DFT results

DD-PBE0 on HSE06 geometries predicts that a Mn_i center in elemental silicon-I (charge +1, spin 2, about C3v symmetry, nucleus: Mn with 10 Si at 2.40 to 2.78 Å, part of the defect and with the most spin) (remark: not checked against measurements) has a quadrupole coupling eQVzz/h of ⁵⁵Mn of -44.8 MHz.
HSE06 gives Mn on Si's site in beta-Si3N4 (space group P63/m) (charge -2, spin 5/2, about Cs symmetry, nucleus: Mn with 4 N at 1.97 to 1.99 Å, part of the defect and with the most spin) (remark: not checked against measurements) a quadrupole coupling eQVzz/h of ⁵⁵Mn of 13.2 MHz and a field-gradient asymmetry η of 0.41.
r²SCAN on HSE06 geometries gives a Mn_Si center in 4H-carborundum (space group P6_3mc) (4H polytype, charge +1, spin 1, on the hexagonal site of Si, about C3v symmetry, nucleus: Mn with 4 C at 1.91 to 1.92 Å, part of the defect and with the most spin) (remark: not checked against measurements; may be spin-contaminated) a quadrupole coupling eQVzz/h of ⁵⁵Mn of 2.06 MHz.